Within r2SCAN+U+rVV10, Ca₅MnBr₁₂ (calcium manganese bromide) (No. 12) is found to have an atomic volume of 31.3 Å^3/atom. Rb₂AgBrCl₃ (No. 38) was studied in r2SCAN+rVV10, where its atomic volume equals 33.3 Å^3/atom.